DFT results

compound, symmetry, case, method, result
tetragonal HfZrO4, No. 115, uniaxial strain ∥ [110]: -0.8%, DFT-PBE, "computed direct gap Eg,dir 4.322 eV"
hexagonal TiSiO4, No. 187, uniaxial strain ∥ [1-100]: +3%, PET-OMAD-S (machine-learned potential), "strain energy per atom 4.295 meV per atom; σ (uniaxial, tension positive) 2.325 GPa"